3C-SiC, substitutional Ca on the C site (Ca_{C}), defect charge +2, Ca relaxes away from the ideal site; DFT-PBEsol (remark: from a small supercell, whose images affect the defect strongly); on-site force constant of Ca along the softest direction 4.7 eV/Å²; middle eigenvalue of the on-site force-constant matrix of Ca 13.5 eV/Å²; maximum principal value of the onsite force-constant tensor Φii of the calcium atom 22.4 eV/Å²